Computed values

formula; symmetry; case; theory; remark; result
amorphous SiO₂ with 4.1×10¹⁴ OH/cm²; -; "reaction O-[C5H13O2Si]* + Mo(NtBu)2(NMe2)2 → O-Mo(NtBu)2(NMe2)* + [C5H13O2Si]NMe2 (Mo(NtBu)2(NMe2)2 = bis(tert-butylimido)bis(dimethylamido)molybdenum) at a full inhibitor layer of trimethoxy(propyl)silane (bound by Si(nPr)(OMe)3 + H* → SiC5H13O2* + CH4O; 2.8 per nm²), less one molecule per cell,, 1.45 nm² cell, gas at 10 Pa"; transition-state theory on ωB97M-V//r2SCAN+rVV10; "not checked against measurements; an unconfirmed saddle; one patch of a glass that a learned potential made; the slab has a lower form; with estimated vibrations"; decadic logarithm of the rate coefficient in s⁻¹ for reaction out of the adsorbed state at 250 °C -10.6
surface reaction H₂O(ads) + I(ads) → HI(ads) + OH(ads) on Cu(111); -; -; rev-vdW-DF2; not checked against measurements; reaction energy with each species adsorbed separately 1.60 eV
gas-phase dissociative electron attachment e⁻ + SiMe2(iBu) → SiMe(iBu)⁻ + CH3; -; -; CCSD(T)//ωB97X-D3(BJ); not checked against measurements; thermodynamic threshold energy at 0 K 2.09 eV
amorphous In-Zn oxide (In:Zn = 2:1); -; "O atom (bonded to 2 In and 2 Zn; 2.79 Å from the defect) at interstitial H (charge -1; as H on metal; nearest metals Zn at 1.6 Å, Zn at 1.7 Å, In at 3.0 Å, Zn at 3.3 Å and In at 3.4 Å)"; HSE06 on r2SCAN geometries; "such values missed their lab check; a learned potential made the glass; usually not the lowest form at this charge"; nuclear quadrupole coupling constant C_Q of ¹⁷O 0.70 MHz
thermal ALD of RhAl on Al/Rh-terminated RhAl(110) from Rh(acac)3, then Al(CH3)3; -; doses: 10 Pa for 2 s then 100 Pa for 10 s, with 5 s purges, acac: acetylacetonate; a mean-field microkinetic model on optB88-vdW//rev-vdW-DF2 (worse than guessing on published processes); "this model missed its lab check; the model has no sink for the precursor's carbon, so any that stays limits growth; no growth of RhAl, with solid C favoured; that may be false, as this functional puts deposition too far uphill; not yet steady"; "net Al deposition per ALD cycle at 300 °C 0.087 atoms/nm²; net Rh deposition per ALD cycle at 300 °C 0.00 atoms/nm²; net Al deposition per ALD cycle at 400 °C 0.00 atoms/nm²; net Rh deposition per ALD cycle at 400 °C 0.00 atoms/nm²"
Si0.5Ge0.5(100)-(2×1), with one H on each dimer atom; -; etch step (*Ge)(*GeH)(*Si)SiF + HF(g) + H2O(g) → (*Ge)(*Si)SiF2 + *GeH2 + H2O(g) (HF breaking the Si-Ge dimer bond, with H2O as the proton's relay), at a site where one Si atom starts bonded to F at 1.61, Si at 2.36, Ge at 2.39, Ge at 2.45 Å, 1.22 nm² cell; r2SCAN+rVV10; one random arrangement of the alloy; "bond length of the newly formed Si–F bond in the product state 1.60 angstrom; bond length of the newly formed Ge–H bond in the product state 1.52 angstrom"
fluorinated β-Ga2O3(010), with 11.6 F per nm²; -; reaction Ga(CO)* + CO(g) → Ga(CO)2* at a top Ga atom (originally bonded to 3 F and 2 O), 1.37 nm² cell; HSE06-D3(BJ)//r2SCAN+rVV10; "not checked against measurements; a state may be metastable; the surface is metastable, as it has a lower form"; energy change on ligand uptake 0.29 eV
diamond-cubic Ge; Fd-3m; H on Ge's site; DD-RSH-CAM; -; "nearest-neighbor H-Ge distance (charge state 0) 1.57 angstrom; displacement of H from the lattice site in charge state 0 0.94 angstrom; nearest-neighbor H-Ge distance (charge state -1) 1.58 angstrom; displacement of H from the lattice site in charge state -1 1.02 angstrom; nearest-neighbor H-Ge distance (charge state -2) 1.59 angstrom; displacement of H from the lattice site in charge state -2 1.03 angstrom"
iPr-dad adsorbed on Al/Ni-terminated NiAl(110); -; iPr-dad: 1,4-diisopropyl-1,4-diazabutadiene; optB88-vdW//rev-vdW-DF2; the same calculation in rev-vdW-DF2 missed its lab check; "E_ad (negative = bound) -2.25 eV; E_f [CH₄(g)/NH₃(g)/H₂(g) reference] 5.94 eV"
V_O near the a-ZrO₂/a-Al₂O₃ interface; -; 1.7 Å into the amorphous ZrO2 from interface 2, at a site bonded to 1 Al + 2 Zr; HSE06; "one site in one model; the glass itself may hold the carrier; includes a wider rearrangement of the stack; the carrier is trapped on other atoms nearby; not converged with the cell's size; this method missed its lab check"; "(+1/0) charge transition level above the a-ZrO₂ VBM 4.89 eV; trap level (+1/0) below E_C of a-ZrO₂ 0.18 eV; (+1/0) charge transition level above the a-Al₂O₃ VBM 4.50 eV; trap level (+1/0) below E_C of a-Al₂O₃ 0.94 eV"
baddeleyite (ZrO₂); -; (Oᵢ–Oᵢ) defect complex, in its lowest form at each charge; r2SCAN; not checked against measurements; "P_min (q = +2, E_F at VBM), lowest principal value of the elastic dipole tensor P_ij (P > 0 for expansion) 4.1 eV; intermediate principal value of the elastic dipole tensor (positive = expansive) for charge state +2, Fermi level at the VBM 12.4 eV; largest principal value of the elastic dipole tensor in charge state +2 with the Fermi level at the VBM (positive for lattice expansion) 15.4 eV"
gas-phase AlF₃ + AlH(CH₃)₂ ligand-exchange product complex before dissociation into AlHF₂ and Al(CH₃)₂F; -; singlet; ωB97X-D3(BJ); -; "ΔS(298 K, 1 bar) relative to separated reactants -170.9 J/(mol K); length of the additional F-Al bond between the two reactants 1.86 angstrom; Mayer bond order for the additional inter-reactant F-Al bond 0.52; total Hirshfeld charge of the reactant 1 fragment -0.08 e"
a-Al₂O₃ surface at a coverage of 7.2 F nm⁻²; -; etch step *AlF + HCl(g) → *AlF-Cl + H (on 1 O) (HCl splitting its H-Cl bond), at a site with one Al that starts bonded to F at 1.78, O at 1.80, O at 1.88, O at 1.88 and O at 1.88 Å, 1.11 nm² cell; r2SCAN+rVV10; "one patch of a glass that a learned potential made; one site of one small amorphous model; the surface is metastable, as it has a lower form"; "theoretical E_gap (thin slab, incl. surface states, before reaction) 4.48 eV; theoretical thin-slab energy gap at the reaction saddle point, taking surface states into account 4.52 eV"
model 2 of the SiO₂/Si₃N₄ interface; -; "N atom (bonded to 3 Si at 1.71 to 1.74 Å; 1.7 Å from the defect's centre; 0.4 Å into the amorphous Si3N4 from the interface) at a Si dangling bond (backed by three N) (charge +1; 2.0 Å into the amorphous Si3N4 from the interface) in a stack"; PBEsol ΔSCF on HSE06 geometries; "atoms' shifts narrowly missed their lab check; one small model of the interface"; "XPS binding-energy shift of N 1s from the same atom's defect-free value 1.14 eV; initial-state contribution to the N 1s core-level shift relative to the same atom without the defect 1.11 eV; final-state contribution to the N 1s core-level shift relative to the same atom without the defect 0.03 eV"
substrate-free HfO₂ film 6 cation layers thick, cut parallel to the (100) plane of the antipolar Pbca crystal; -; indexed on a 10.0 × 5.2 × 5.0 Å cell, with 2 HCl taken up on each face per 26 Å² cell; HSE06 on r2SCAN+rVV10 geometries; "not checked against measurements; sensitive to the arrangement of H; the k-mesh can miss a band edge"; "ionization energy averaged over both surfaces 8.61 eV; EA (average of both surfaces) 3.49 eV; theoretical bandgap energy (counting any surface states) 5.12 eV"
a Si dangling bond (backed by three Si) near the interface of HfSiO4 on Si(001); -; 0.6 Å into the Si from interface 1, the upper (001) face of Si against HfSiO4, total charge 0, reaction: Si• + H2 → Si-H + H; LC-ωPBE; "one path at one site in one model; the released atom ends up bonded, not free; the products have a lower arrangement; the same calculation in HSE06 missed its lab check"; FS energy referenced to the separated reactants, neutral dangling bond and gas-phase H₂ 1.02 eV
gas-phase reaction Zr(CH3O)(MeCp)2(CH3) → Zr(HCHO)(MeCp)2 + CH4; -; -; RPBE//PBE0-D3(BJ); not checked against measurements; reaction enthalpy at 298 K 44.6 kJ mol⁻¹
Si–C bond cleavage by aqueous OH⁻ in the low-k organosilicate cluster model SiF₃-CH₃; -; 2 further explicit waters, etchant at 1 mol/L, associative path; DLPNO-CCSD(T)/CBS//B3LYP-D4 plus ωB97M-V/SMD solvation; "this method missed its lab check; the change with temperature is unreliable"; log10(k_Eyring/s⁻¹) per bond at 80 °C with 1 mol/L etchant -9.6
surface reaction CH₃C(C)C(CH)CH₂(ads) + O(ads) → CH₃C(C)C(C)CH₂(ads) + OH(ads) on Ru(101̄5); -; -; rev-vdW-DF2; not checked against measurements; reaction energy with each species adsorbed separately -0.43 eV
clean (100) face of silicon with p(2×2)-ordered buckled dimers; -; "band of the rock of CH3 bonded to Si (the highest in wavenumber of 3 such; 3 modes per cell) at the reacting site after the step SiMe3Cl → SiMe3* + Cl*, 1.2 nm² cell"; PBEsol; "not checked against measurements; the product may have lower forms; rough, from few k-points"; IR intensity per cell summed over both in-plane directions 390 km/mol
(110)-twinned MnP-type NiSi with Si replaced by Al at the twin boundary; -; 1.47 solute atoms per nm²; PBEsol + Landauer transport; "the same calculation in r2SCAN missed its lab check on pure metals' clean boundaries; may not be converged"; "ΔRA relative to the clean boundary 0 fΩ m²; areal resistance 1.15 fΩ m²; mean electron reflection probability 41.5 %; area-normalized Landauer conductance 0.3609 ×10¹⁵ S/m²"
amorphous 3:1:2 indium-gallium-zinc oxide; -; "O atom (bonded to 3 In and 1 Zn; 3.19 Å from the defect) at an O vacancy holding one H (charge -1; as H on metal; the missing O was bonded to 3 In and 1 Zn; nearest metals In at 1.7 Å, In at 2.1 Å, In at 2.5 Å, In at 2.7 Å and Zn at 3.7 Å)"; LAK on r2SCAN geometries; "such values missed their lab check; a learned potential made the glass; it may ionize in a larger cell; metals trap two of the electrons, and in HSE06 such forms are almost never as stable as charge +1"; nuclear quadrupole coupling constant C_Q of ¹⁷O 2.11 MHz
rock salt MgO; -; Auᵢ; DD-RSH-CAM; "a lower state may be missing; spin-orbit coupling matters here, and is left out; less sure for a partly filled d or f shell; the host's gap may be too wide; this method missed its lab check"; "trap level E_t − E_v (+/3+) 2.23 eV; trap depth E_c − E_t (+/3+) 6.29 eV"
prereaction complex for Si(OCH₃)₃(CH₂CH₂CH₃)(g) + Si(CH₃)(OSiH₃)₃(g) → Si(CH₃)(OCH₃)₂(CH₂CH₂CH₃)(g) + Si(OCH₃)(OSiH₃)₃(g); -; "singlet; second reactant: a molecular model of a methyl; surface modeled: a low-k organosilicate"; ωB97X-D3(BJ); -; "silicon–oxygen distance for the bond that the reaction cleaves 1.63 angstrom; silicon-oxygen bond order from Mayer analysis for the bond that the reaction breaks 1.19; silicon–carbon distance for the bond that the reaction cleaves 1.84 angstrom; silicon-carbon bond order from Mayer analysis for the bond that the reaction breaks 1.24; Si–C distance (bond formed in the reaction) 4.56 angstrom; Si–C Mayer BO (bond made in the reaction) 0.00"